DFT results

transition-state theory on rev-vdW-DF2//r²SCAN+rVV10 (no better than guessing on published processes) predicts that the initial uptake of tricarbonyl(trimethylenemethane)ruthenium after the inhibitor ethanol (100 Pa; a full layer wherever it stays) on bare TiN(100) versus amorphous SiO₂ with 4.1 OH per nm² (precursor partial pressure 10 Pa) (remark: this method missed its lab check on sticking probabilities; first steps on ideal surfaces, not a film's selectivity; one patch of a glass that a learned potential made; the reference surface relaxed to a lower form; the slab has a lower form; this approach missed its lab check on selectivity; uptake on TiN(100) may be too low) has a log10 of the uptake rate on TiN(100) over that on SiO2 (150 °C) of -23.7.